We ran r²SCAN on VWCN [P3m1] (+1.6% uniaxial strain along [11-20], other dimensions held) (remark: doubtful) and found that its phonon-limited resistivity at 300 K is 26.5 μΩ cm.
When TlSnI3 [R-3] is calculated with LDA, the bulk modulus is 17 GPa.
When Mn2FeHf3Sb6 [P-31m] is calculated with SevenNet-0 (machine-learned potential), the transverse speed of sound in a polycrystal is 1.664 km/s and the elastic Debye temperature is 197.3 K.
When TlLiCu2Br4 [I222] is calculated with r²SCAN, the lowest optical phonon at the zone centre (negative if imaginary) is 24.93 cm⁻¹.
When W5MoN6 [P3m1] is calculated with PBEsol, the phonon-limited resistivity at 300 K is 51.9 μΩ cm.
When HfNbW2C4 [Cmmm] is calculated with PET-MAD-S 1.6 (machine-learned potential), the lowest optical phonon at the zone centre (negative if imaginary) is -99.04 cm⁻¹.
When BaHgO2 [P63/mmc] is calculated with HSE06, the computed smallest direct gap is 3.877 eV.
We ran PET-OMAD-S+D3(BJ) (machine-learned potential) on In3GaSe4 [R3m] (+3% biaxial strain in the (0001) plane) (remark: without LO-TO splitting) and found that its top optical phonon is 248 cm-1.